| crystal | space group | method | remark | ΔHf [eV atom⁻¹] |
|---|---|---|---|---|
| Nb6MoOs intermetallic | Pmmm | HSE | doubtful: it includes the strain energy of another functional's geometry | -0.23 |